DFT results

- B1 GeC, N-for-C substitution, 1 out of 16: DFT (r2SCAN) substitution energy -2.02 eV
- trigonal WMoSeTe3 (P3m1), Nb-for-W substitution, 1 out of 4: rev-vdW-DF2 substitution energy -1.01 eV
- diamond cubic Si (Fd-3m), substitutional Al, 1 out of 54: DFT-PBE (remark: doubtful) substitution energy 0.92 eV
- CaLa2S4 (I-42d), Y substituting for Ca, 1 in 4: MACE-MPA-0 (machine-learned potential) substitution energy 0.11 eV